First-principles data

At the PBEsol on HSE06 geometries level, a substitutional W impurity at the Hf site neighboring H at an interstitial site (W_{Hf}–H_{i}) in monoclinic hafnium dioxide (charge -1, spin 1, about C1 symmetry, nucleus: W with 1 H at 1.64 Å and 7 O at 2.01 to 2.67 Å, part of the defect and with the most spin) (remark: transition-metal guests' couplings missed their lab check; the orbital term is left out, and may be large; the isotropic part lacks core polarization) shows an axial part b of the tungsten-183 hyperfine interaction (A∥ = a_iso + 2b) of 12.2 MHz.